First-principles data

Q: What does r2SCAN+U+rVV10 shifted to the HSE06 gap give for PbMnCl6 (space group No. 15)?
A: The theoretical absorption onset energy minus bandgap is 0.13 eV, the absorption threshold for vertical transitions at α = 10 μm⁻¹ is 2.38 eV, the absorption coefficient at 589 nm from direct transitions is 1.8 per μm and the ideal PCE at 0.5 μm absorber thickness (direct transitions only) is 20.1 %.

Task: estimate the DFT-r2SCAN result for ScTa2Ir9 (space group No. 123).
Answer: bare plasma frequency ω_pl 5.17 eV, rms band velocity at the Fermi level 5.47 ×10⁵ m/s, resistivity–mean free path product (ρλ) 10.8 ×10⁻¹⁶ Ω m², lowest Drude plasma frequency 4.86 eV, largest principal value of ω_p 5.32 eV and resistivity–mean free path product along the best axis 10.1 ×10⁻¹⁶ Ω m²

Task: estimate the r2SCAN+rVV10 result for Ba3P (space group No. 166).
Answer: volume 53.9 A^3/atom

Task: estimate the r2SCAN+U result for Li4Mn3Sb(PO4)4 (space group No. 1).
Answer: avg. Bader vol. (Li) 3.1 Å3, avg. Bader vol. (Mn) 11.2 Å3, avg. Bader vol. (Sb) 23.5 Å3, avg. Bader vol. (P) 2.8 Å3 and avg. Bader vol. (O) 15.1 Å3

Task: estimate the r2SCAN+U+rVV10 shifted to the HSE06 gap result for KPbMnBr5 (space group No. 15).
Answer: static refractive index n(0) 1.89, electronic contribution to the dielectric constant 3.56, refractive index at a wavelength of 589 nm 1.95, zero-frequency electronic birefringence Δn(0) 0.034, 589 nm birefringence 0.038 and Abbe value 19

Task: estimate the DFT-r2SCAN result for silver hexafluoroarsenate(V) (space group No. 148).
Answer: compression modulus 16 GPa

Q: What does DFT-r2SCAN give for Y2Pd4Zn3 (space group No. 64)?
A: The bare plasma frequency ω_pl is 2.65 eV, the rms band velocity at the Fermi level is 3.55 ×10⁵ m/s, the resistivity–mean free path product (ρλ) is 26.8 ×10⁻¹⁶ Ω m², the lowest Drude plasma frequency is 2.14 eV, the largest principal value of ω_p is 3.04 eV and the resistivity–mean free path product along the best axis is 22.1 ×10⁻¹⁶ Ω m².

Q: What does r2SCAN+rVV10 shifted to the HSE06 gap give for C10H20O4 (space group P-1)?
A: The static refractive index n(0) is 1.57, the electronic contribution to the dielectric constant is 2.45, the refractive index at a wavelength of 589 nm is 1.58, the zero-frequency electronic birefringence Δn(0) is 0.020, the 589 nm birefringence is 0.020 and the Abbe value is 75.

Q: What does DFT-r2SCAN give for Th3Ge2 (space group P4/mbm)?
A: The volume-normalized absorption cross section of a small nanosphere in water (400–700 nm) is 15 μm²/μm³ and the volume-normalized absorption cross section of a small nanosphere in water (700–1350 nm) is 4.0 μm²/μm³.

Q: What does DFT-r2SCAN give for LiPdInF6 (space group No. 102)?
A: The ab-plane hole mass is 20 m_0.

Task: estimate the r2SCAN+rVV10 result for Fr2HgI2Cl2 (space group No. 11).
Answer: nearest-neighbour Hg–Cl distance 2.61 Å, nearest-neighbour Hg–I distance 2.74 Å and nearest-neighbour Fr–Cl distance 3.50 Å

Q: What does r2SCAN+rVV10 give for RbPaCl14 (space group No. 1)?
A: The saturation magnetisation μ_0M_s is 0.050 T.

Q: What does r2SCAN+U give for Cs5Ce2F12 (space group C2/m)?
A: The F 2p orbital occupancy per atom is 5.6 and the DOS-weighted average of E − E_F over occupied F 2p states is -4.05 eV.

Task: estimate the DFT-r2SCAN result for Ba2Ir3SbO12 (space group C2).
Answer: electron effective mass 1.50 m_0

Task: estimate the DFT-r2SCAN result for Cs3RuOF5 (space group No. 107).
Answer: avg. Bader vol. (Cs) 35.6 Å3, avg. Bader vol. (Ru) 11.1 Å3, avg. Bader vol. (O) 17.4 Å3 and avg. Bader vol. (F) 16.1 Å3

Q: What does DFT-r2SCAN give for Mg5Ga2Bi (space group No. 140)?
A: The avg. Bader vol. (Mg) is 8.6 Å3, the avg. Bader vol. (Ga) is 39.3 Å3 and the avg. Bader vol. (Bi) is 57.4 Å3.